1. SnGe2SiO8 in Cmmm, #65: r2SCAN (remark: without LO-TO splitting) highest optical phonon frequency at Γ 866 cm^-1
2. NaAlSnO4 in I-4: r2SCAN (remark: without LO-TO splitting) highest optical phonon frequency at Γ 810 cm^-1
3. LaMg2Ag4 in I4/mmm, #139: PET-OMAD-S (machine-learned potential) (remark: without LO-TO splitting) highest optical phonon frequency at Γ 347 cm^-1
4. Ca2BiSbO6 in C2/m, #12, in the Ca2InSbO6 lattice: r2SCAN (remark: without LO-TO splitting) highest optical phonon frequency at Γ 780 cm^-1